First-principles data

## CuPt-ordered Ga2AsP (R3m), holes
r2SCAN with spin–orbit coupling results
maximum PF/τ at 300 K: 8.8 ×10¹⁰ W/(m K² s)
maximum PF/τ at 600 K: 31 ×10¹⁰ W/(m K² s)
maximum PF/τ at 900 K: 60 ×10¹⁰ W/(m K² s)

## La6TeO12 (R-3)
DFT (r2SCAN) results
dimensionless Fröhlich coupling strength for electrons: 3.05
polaronic binding energy of a conduction electron: 197 meV
effective mass of the electron polaron: 2.2 mₑ
average LO phonon energy: 62 meV